Calculated properties

LaCuSnS3 (space group P2_1/m, No. 11) / PBEsol / average La-site bond length (6 nearest neighbors) 2.846 angstrom
hexagonal-diamond germanium, +1.5% shear strain between [0001] and [11-20] / r2SCAN / average nearest-neighbor distance 2.448 angstrom / smallest first-neighbour distance of germanium 2.448 angstrom / maximum distance from Ge to its first-shell neighbors 2.469 angstrom
CaMg2NAs (space group P4/mmm) / PBEsol / bulk modulus 80 GPa
NbCoPb (space group F-43m, No. 216), on the lattice of NbIrPb / HSE06 (remark: doubtful: the gap is so narrow that the bands may be crossed or inverted) / calculated band gap 0.1 eV
AgCuZnGeSe4 (space group I-4, No. 82) / PBEsol / GH 22.95 GPa / Young's modulus E in the Hill approximation 61.56 GPa / elastic tensor component C11 83.48 GPa / elastic tensor component C12 54.34 GPa / elastic tensor component C13 55.25 GPa / elastic tensor component C33 84.18 GPa
Cd5ZnSSe5 (space group R3), -0.5% biaxial strain in the (0001) plane / HSE12s / volume 27 Å³ per atom
Ti2NbW3N6 (space group R3, No. 146) / vdW-DF-cx (remark: doubtful: it includes the strain energy of another functional's geometry) / enthalpy of formation -1.0 eV/atom
InGa4AlSb6 (space group P3m1) / r2SCAN / volume 30 Å³ per atom